{"compound": "HfO2", "space_group": "P42/nmc", "system": "(100) slab, 3.6-Å-thick slab", "method": "HSE06@PBE", "ionisation energy [eV]": 7.2}
{"compound": "ordered Cd0.5Zn0.5S0.5Se0.5", "space_group": "P3m1", "system": "(11-20) slab, 8.0-Å-thick slab", "method": "HSE06@PBE", "ionisation energy [eV]": 6.5}
{"compound": "LiSbTe2", "space_group": "P-3m1", "system": "(11-20) slab, 4.3-Å-thick slab", "method": "DFT-PBE", "ionisation energy [eV]": 4.8}
{"compound": "rock-salt GeTe", "system": "(100) slab, 6.0-Å-thick slab", "method": "DFT-PBE", "remark": "doubtful: the cells may differ in a second way, such as a distortion that only some of them made, so their differences needn't come from the stated change", "ionisation energy [eV]": 4.2}